HSE06 predicts that Fr$_2$AgYBr$_2$Cl$_4$ (I4/mmm) has a calculated smallest direct gap of 5.467 eV.
PBEsol gives BaAg$_2$Te$_2$ (P-3m1) (remark: doubtful: the cell is unstable against strain in DFT) an elastic constant C11 of 72.82 GPa, an elastic constant C12 of 35.74 GPa, an elastic constant C13 of 31.19 GPa, an elastic constant C33 of 68.12 GPa and an elastic constant C44 of -25.67 GPa.
AM05 gives AgCuSc$_2$Se$_4$ (I-42m) (uniaxial strain ε = +0.75% along [001]) an energy relative to the unstrained cell of 0.086 meV/atom and a uniaxial stress, positive in tension of 0.168 GPa.
r2SCAN predicts that Mg5ZnSSe2Te3 (Pm) has a volume of 28 Å³ per atom.
r2SCAN gives SrCaCl$_4$ (P4/nmm) ((2,2) superlattice) a formation energy of -2.8 eV per atom.
r2SCAN predicts that YScPd$_2$ (Fm-3m) has a density of states within about 0.2 eV of the Fermi level of 0.602 states/eV per atom, a mean Fermi velocity of 6.642 10⁵ m/s, a Drude plasma energy (mean over directions) of 6.554 eV and a resistivity times mean free path, ρλ (mean over directions) of 8.488 10⁻¹⁶ Ω m².
r²SCAN+SOC predicts that Mg2PtSn (P4/mmm) (remark: doubtful) has a mean Fermi velocity of 7.979 10⁵ m/s.
CHGNet 0.3.0 (machine-learned potential) gives Cd$_5$STe$_4$ (R3m) (uniaxial strain ε = +1.6% along [1-100]) (remark: without LO-TO splitting) a highest zone-center phonon frequency of 194 cm⁻¹.